Calculated properties

## aqueous [Ge(C2O4)3]²⁻, octahedral, singlet, ligand bound by 6 carboxyl O; ligand, in any protonation state: oxalate
B3LYP-D4/C-PCM with no outer waters results
ZPE: 214.9 kJ mol⁻¹
number of atoms coordinated to Ge: 6